Crystal, Case, Method, Remark, "Energy change from the stoichiometric interface (relative to O2 and F2 at 0 K, uncorrected) [eV per O replaced]"
ferroelectric orthorhombic (Pca2_1) Hf₀.₅Zr₀.₅O₂(001) sandwiched between RuAl(110) electrodes under short-circuit conditions, "8 cation planes thick, ordered alloy, CsCl-type RuAl strained to fit the film, abrupt single-domain model, polarization counted from cubic fluorite, with 1/2 O removed and 1/2 F added for each outermost cation at its top interface, polarized away from the top interface", LDA on r2SCAN+rVV10 geometries, not checked against measurements; includes any change in the interface's reconstruction, 0.37